Measurements on unstrained As2Te3 (C2/m) find an electron mass of 0.36 m_e (300 K).
Q: What does PBE+D3(BJ) give for As<sub>2</sub>Te<sub>3</sub> (C2/m) (+0.8% axial strain in the [100] direction) (remark: doubtful: the gap is so narrow that the bands may be inverted)?
A: The conduction-band effective mass is 0.16 m₀.

Task: estimate the PBEsol result for AlBiPAs (Cc).
Answer: average volume per atom 24.2 Å³ per atom

Q: What does PBEsol give for Al<sub>3</sub>In<sub>4</sub>P<sub>3</sub>As<sub>4</sub> (R3m) ((0001) plane strained biaxially by +1%)?
A: The conduction-band effective mass is 0.05 m₀.

Task: estimate the PBEsol result for InMnO3 (P63/mmc) (-2.4% biaxial strain in the (0001) plane, other dimensions held) (remark: not the ground state).
Answer: magnetic moment 0.72 μB/atom

Q: What does TASK give for AlGa<sub>2</sub>InAs<sub>4</sub> (Cm) (+1.5% axial strain in the [001] direction)?
A: The hole conductivity effective mass (directional harmonic mean) is 0.191 m₀.

Task: estimate the PBEsol result for TiHfSr<sub>2</sub>O<sub>6</sub> (P4/mmm) (uniaxial ε_[100] = +1%, ε<sub>⊥</sub> = 0).
Answer: conduction-band effective mass 0.64 m₀

Task: estimate the SevenNet-0 (machine-learned potential) result for NiPtGe (Pm).
Answer: ΔH<sub>f</sub> -0.37 eV per atom

Q: What does SCAN give for a two-dimensional crystal of CrAsS<sub>4</sub> (in-plane ε<sub>xx</sub> = ε<sub>yy</sub> = +2.25%) (remark: not the ground state)?
A: The CBM depth below vacuum is 5.67 eV.

Experimentally, PbSe (Fm-3m) has a longitudinal speed of sound of 3200 m/s, or 3.2 km/s (300 K, ultrasonic pulse-echo), a transverse speed of sound of 1750 m/s (300 K, ultrasonic pulse-echo) and a Debye temperature of 138 K (200 K, calorimetric).
Task: estimate the GFN1-xTB (tight binding) result for rocksalt PbSe (Fm-3m).
Answer: aggregate compressional wave velocity V<sub>P</sub> 4.209 km/s, speed of sound (shear waves, polycrystal) 2.311 km/s and Debye characteristic temperature from elastic data 259.0 K

Q: What does SevenNet-0 (machine-learned potential) give for SnRu<sub>2</sub>PbO<sub>6</sub> (P4/mmm) (remark: without LO-TO splitting)?
A: The top zone-centre optical mode is 543 cm^-1.

Task: estimate the MACE-MPA-0 (machine-learned potential) result for Al<sub>2</sub>Ga<sub>5</sub>ScO<sub>12</sub> (R3).
Answer: ΔH<sub>f</sub> -2.47 eV per atom

Q: What does PET-OMat-S (machine-learned potential) give for Ge<sub>5</sub>HfN<sub>8</sub> (I-4)?
A: The ΔH<sub>f</sub> is -0.24 eV per atom.

Experimentally, unstrained NiF2 (P42/mnm) has a band gap of 9.0 eV.
Task: estimate the r2SCAN result for rutile NiF<sub>2</sub> (P4<sub>2</sub>/mnm) ((001) plane strained biaxially by -0.8%).
Answer: calculated E<sub>gap</sub> 3.05 eV

Q: What does PBEsol give for Zn<sub>2</sub>MgO<sub>3</sub> (I-4m2)?
A: The frequency of the lowest Γ-point optical mode (negative values denote imaginary frequencies) is 113.0 cm^-1, the mean high-frequency relative permittivity is 4.221 and the n<sub>avg</sub> (long-wavelength limit, mean over directions) is 2.055.

Task: estimate the rigid-ion Morse (force field) result for ZnMg<sub>2</sub>O<sub>3</sub> (P-3m1) ((0001) plane strained biaxially by -1%).
Answer: E(ε) − E(0) 1.989 meV atom⁻¹ and average in-plane normal stress (+ tensile, − compressive) -2.958 GPa

Task: estimate the HSE06@PBE result for Cd<sub>4</sub>Zn<sub>3</sub>SeTe<sub>6</sub> (Cm).
Answer: calculated smallest direct gap 1.560 eV

Q: What does GW (G₀W₀@LDA) give for CuAu-ordered GaAlAs<sub>2</sub> (+3% (110) biaxial strain, out-of-plane dimension fixed)?
A: The calculated E<sub>gap</sub> is 0.72 eV.

Q: What does PET-OMat-S (machine-learned potential) give for Nb<sub>3</sub>ZrSi<sub>4</sub> (Pm)?
A: The isotropic shear modulus μ (Hill approximation) is 101.9 GPa, the polycrystalline Young's modulus (Hill) is 255.7 GPa, the ν<sub>VRH</sub> is 0.254, the aggregate compressional wave velocity V<sub>P</sub> is 7.044 km/s, the speed of sound (shear waves, polycrystal) is 4.045 km/s and the Debye characteristic temperature from elastic data is 530.1 K.

Q: What does PBE give for AlGa<sub>2</sub>InSb<sub>4</sub> (Cm) (remark: without LO-TO splitting)?
A: The top zone-centre optical mode is 301 cm^-1.

Experimentally, SnAs (Fm-3m) has a = 5.69 Å (NaCl type (B1)).
Task: estimate the PBEsol result for NaCl-type SnAs.
Answer: a 5.709 Å, density ρ 6.913 g/cm3 and mean nearest-neighbour distance 2.854 Å

Experiment gives Co5Y (P6/mmm) an ordered moment of 1.77 μB (CaCu5 type, for Co, 2c site, neutron diffraction).
Q: What does rev-vdW-DF2 give for CaCu5-type Co<sub>5</sub>Y?
A: The D(E) averaged from about 0.2 eV below to about 0.2 eV above E<sub>F</sub> is 1.625 states/eV per atom, the spin polarization near E<sub>F</sub> is -74.59 % and the highest spin moment of any atom is 1.429 μB.

Task: estimate the LAK result for MoReS<sub>2</sub>Te<sub>2</sub> (P3m1).
Answer: calculated E<sub>gap</sub> 0.00 eV

Task: estimate the mBJ result for Mn2OSe (P-4m2) (remark: doubtful).
Answer: conduction-band effective mass 0.78 m₀

Q: What does LDA give for a two-dimensional crystal of SnZrS<sub>2</sub>Se<sub>2</sub> (remark: doubtful)?
A: The D(E) averaged from about 0.2 eV below to about 0.2 eV above E<sub>F</sub> is 0.169 states/eV per atom.